fcc Ir [Fm-3m], point defect Nᵢ[0], calculated in a cell of 27 atoms by GGA-PBEsol → N(E) within ~0.4 eV of EF 0.908 states/eV per atom
tetragonal HfZr₂TiN₄ [P4/mmm] by r²SCAN → lattice constant a 4.500 Å, cell length c 4.499 Å